Simulation summary

We ran transition-state theory on r²SCAN+rVV10 with PBEsol's prefactor on a lone Ir adatom on stepped Ru(0001) at the B step (triangular microfacet) (remark: this method missed its lab check on barriers; the program warned about an electronic state; the slab's magnetism may be an artefact) and found that its Γ_hop per path for step descent at 25 °C is 22000 s⁻¹.
When an isolated Fe adatom at the A-type step (square microfacet) of Co(0001) is calculated with transition-state theory on RPBE (remark: the same calculation in r2SCAN+rVV10 missed its lab check on barriers), the Γ_hop per path for step descent at 25 °C is 5.4 s⁻¹, the Γ_hop per path for step descent at 100 °C is 1200 s⁻¹, the Γ_hop per path for step descent at 250 °C is 540000 s⁻¹ and the Γ_hop per path for step descent at 400 °C is 1.6e+07 s⁻¹.